With HSE06 hybrid DFT, we obtain for the (001) surface of CuCo2As2O8 (P-1) (18.7 Å film) an E$_{surf}$ of 0.4 J m⁻². With DFT-LDA, we obtain for cubic Laves phase TaCr$_{2}$ an average DOS within approximately ±0.4 eV of the Fermi level of 1.096 states/eV per atom. With DFT (PBEsol), we obtain for tetragonal As5 Hf1 La4(100) (I4, no. 79) (4.7-Å-thick slab) a work function Φ of 3.2 eV. Calculations on a neutral Cl interstitial in RbMgBiCl6 (P312) (27-atom cell) with r2SCAN meta-GGA yield a net magnetic moment of the simulation cell (spin only) of 1 μB and a highest spin magnetic moment among all atomic sites of 0.370 μB. With r2SCAN meta-GGA, we obtain for B substituting for N (next to 3 Hf and 3 Nb) in HfNbN2 (P-6m2) (1 in 24) (remark: doubtful: two programs disagree under PBEsol) a substitution energy of 2.1 eV. Calculations on Ti replacing Sc (Ti$_{\mathrm{Sc}}$) in hexagonal Co1 Ir2 Sc3 Sn3 (P$\bar{6}$2m, no. 189) (substituted fraction x = 1/9) with DFT (PBEsol) yield a substitution energy of 0.5 eV. With HSE06+D3, we obtain for a sheet of monoclinic Br6 Cd1 V2 (C2/m, no. 12) (number of layers: 1) (remark: not the ground state) an electron affinity (EA) of 3.0 eV. Calculations on the (010) surface of TaRhGe (Pnma) (5.7 Å film) with DFT (PBEsol) yield a work function Φ of 4.8 eV. With HSE06 hybrid DFT, we obtain for the (010) surface of In3Ga2As4Sb (Cm) (4.2 Å film) an E$_{surf}$ of 0.4 J m⁻². With SG4, we obtain for monoclinic Ba2 Pd1 Pt1 (P2$_{1}$/m, no. 11) a ΔE$_{f}$ of -0.5 eV/atom. With DFT (PBEsol), we obtain for the (001) surface of Mg5ZnGa6 (Immm) (19.0 Å film) a work function Φ of 3.9 eV. With r2SCAN meta-GGA, we obtain for a neutral Mg-site vacancy (V$_{\mathrm{Mg}}$) in orthorhombic Ag2 Ge1 Mg1 S4 (Pmn2$_{1}$, no. 31) (32 atoms per supercell) an average outward relaxation of the first-neighbor shell around the defect of -0.089 angstrom and a max. displacement of host atoms of 0.265 angstrom. With PET-OMAD-S (machine-learned potential), we obtain for rhombohedral C3 Lu2 N6 (R32, no. 155) a ΔE$_{f}$ of -0.6 eV/atom. With AM05, we obtain for hexagonal Al1 In1 La1(11$\bar{2}$0) (P$\bar{6}$m2, no. 187) (11.9-Å-thick slab) a work function Φ of 3.5 eV. With DFT (PBEsol), we obtain for a (11-20) film of Ce2 In1 (approximately 8 Å thick) a unit-cell edge length a of 6.557 angstrom, a lattice constant b of 9.306 angstrom, an average nearest-neighbor distance ⟨d$_{NN}$⟩ of 3.069 angstrom and a thickness between the outermost atoms of 5.661 angstrom. With PET-MAD-S 1.6 (machine-learned potential), we obtain for monoclinic F9 H3 La4 (Cm, no. 8) a G$_{Hill}$ of 38.69 GPa, an E$_{VRH}$ of 102.4 GPa, a highest Γ-point phonon frequency of the simulation cell of 1134 1/cm, an isotropic Poisson ratio (VRH) of 0.323, an aggregate compressional wave velocity V$_{P}$ of 5.140 km/s and a speed of sound (shear waves, polycrystal) of 2.627 km/s. With PET-OMat-S (machine-learned potential), we obtain for tetragonal B2 C1 Nd1 Rh2 (I4/mmm, no. 139) a cell volume per atom of 13 Å^3/atom. With DFT-LDA, we obtain for monoclinic Ca1 Cu2 Se3 Si1 Te1 (Cm, no. 8) an electron effective mass of 0.14 m0. With r2SCAN meta-GGA, we obtain for In substituting for Ag (site 4 of 5) in Ag5Al3 (R3m) (1 in 20) a substitution energy of 0.1 eV. With HSE06 hybrid DFT, we obtain for rhombohedral Dy1 Na1 Se2(11$\bar{2}$0) (R$\bar{3}$m, no. 166) (4.1-Å-thick slab) a magnetization M of 1.2 Bohr magnetons per atom. Calculations on a (110) film of F5 K4 Rb1 (around 11 Å thick, {321} surface in the parent cubic setting, substitutional Tl on the outermost K sites) with SOGGA yield an IP of 6.1 eV. With r2SCAN meta-GGA, we obtain for tetragonal Mo1 Ta2(110) (I4/mmm, no. 139) (11.3-Å-thick slab) a work function Φ of 4.7 eV. Calculations on monoclinic Pb1 S1 Se1 Sn1 (P2$_{1}$/m, no. 11) with TPSS (remark: doubtful: it includes the strain energy of another functional's geometry) yield a ΔE$_{f}$ of -0.5 eV/atom. Calculations on rhombohedral As1 Cs4 Mg1 P1 (R3m, no. 160) with HSE06 hybrid DFT yield a ΔE$_{f}$ of -0.4 eV/atom.